Simulation summary

Compound & Space group & System & Functional & Result \\
\hline
monoclinic Pd5Au7 & C2/m, monoclinic & (100) slab, 19.3 Å thick film & DFT (r2SCAN) & mean distance to the nearest neighbour 2.807 Å; distance between the film's outermost nuclei 17.80 Å; shortest distance between two atoms 2.764 Å \\
cubic CrFeSi & F-43m, cubic & (110) slab, 9.4 Å thick film & DFT (r2SCAN) & mean distance to the nearest neighbour 2.243 Å; distance between the film's outermost nuclei 7.487 Å; shortest distance between two atoms 2.191 Å \\
Co3Pt2Ni4 & - & slab model of the (100) surface, ≈11-Å-thick layer with the outermost Ni substituted by Cu, indices in the ordered crystal's lattice basis & DFT-PBEsol & mean distance to the nearest neighbour 2.453 Å; height between the outermost atoms 10.13 Å; distance from a replaced site to the nearest atom of the rest of the film 2.509 Å \\
tetragonal BaMgAu & P4/nmm, tetragonal & (101) slab, 11.9 Å thick film & DFT (r2SCAN) & mean distance to the nearest neighbour 2.937 Å; distance between the film's outermost nuclei 10.84 Å; shortest distance between two atoms 2.647 Å \\
monoclinic Zr2CoS4 & Cm, monoclinic & (010) slab, 7.2 Å thick film & DFT-PBEsol & mean distance to the nearest neighbour 2.301 Å; distance between the film's outermost nuclei 5.795 Å; shortest distance between two atoms 2.115 Å \\
trigonal Rh2Ni & P-3m1, trigonal & (10-10) slab, 9.1 Å thick film & DFT-PBEsol & mean distance to the nearest neighbour 2.500 Å; distance between the film's outermost nuclei 8.216 Å; shortest distance between two atoms 2.342 Å \\
monoclinic La3Rh4Ga2 & C2/m, monoclinic & (010) slab, 4.2 Å thick film & DFT (r2SCAN) & mean distance to the nearest neighbour 2.506 Å; distance between the film's outermost nuclei 2.765 Å; shortest distance between two atoms 2.390 Å \\
tetragonal BaMn2C2 & I4/mmm, tetragonal & (101) slab, 10.2 Å thick film & DFT-PBEsol & mean distance to the nearest neighbour 2.131 Å; distance between the film's outermost nuclei 8.573 Å; shortest distance between two atoms 1.861 Å \\
AgInS2 & Pmn21 & (100) surface, 8.2 Å film & DFT (r2SCAN) & mean distance to the nearest neighbour 2.431 Å; distance between the film's outermost nuclei 7.157 Å; shortest distance between two atoms 2.357 Å \\
hexagonal RhAl3 & P63/mmc, hexagonal & (11-20) slab, 6.4 Å thick film & DFT (r2SCAN) & mean distance to the nearest neighbour 2.478 Å; distance between the film's outermost nuclei 4.442 Å; shortest distance between two atoms 2.357 Å \\
monoclinic WReS3Se & Cm, monoclinic & 2D sheet, 1-layer-thick film & r2SCAN+D3(BJ) & mean distance to the nearest neighbour 2.404 Å; height between the outermost atoms 3.381 Å; lattice constant a 3.181 Å; lattice constant b 5.542 Å \\
rhombohedral BaLaTe2 & R-3m, rhombohedral & (11-20) slab, 11.6 Å thick film & DFT (r2SCAN) & mean distance to the nearest neighbour 3.241 Å; distance between the film's outermost nuclei 9.537 Å; shortest distance between two atoms 3.082 Å \\
tetragonal Ba2Sr2P2O & I4/mmm, tetragonal & (100) slab, 12.1 Å thick film & DFT (r2SCAN) & mean distance to the nearest neighbour 2.766 Å; distance between the film's outermost nuclei 10.10 Å; shortest distance between two atoms 2.438 Å \\
rock-salt YS & Fm-3m & (001) surface, 10.9 Å film & DFT (r2SCAN) & mean distance to the nearest neighbour 2.738 Å; distance between the film's outermost nuclei 8.746 Å; shortest distance between two atoms 2.694 Å \\
hexagonal UPdSn & P63/mmc, hexagonal & (10-10) slab, 17.0 Å thick film & DFT-PBEsol & mean distance to the nearest neighbour 2.787 Å; distance between the film's outermost nuclei 15.70 Å; shortest distance between two atoms 2.689 Å \\
Ta8Rh & - & slab model of the (110) surface, around 14 angstroms thick, outermost tantalum swapped out for molybdenum & DFT-PBEsol & mean distance to the nearest neighbour 2.698 Å; height between the outermost atoms 11.17 Å; distance from a replaced site to the nearest atom of the rest of the film 2.618 Å \\